DFT results

PET-OMat-S (machine-learned potential) gives In3AlNAs3 in Pmm2 (at 2 GPa) a lowest optical phonon at the zone centre (negative if imaginary) of 34.50 cm⁻¹.
revTPSS predicts that Cu3AsS4 in P-43m (+2.4% biaxial strain in the (001) plane, other dimensions held) has a calculated band gap of 0.0 eV. Measurements on unstrained Cu3AsS4 (phase not stated) find a band gap of 1.24 eV (298 K).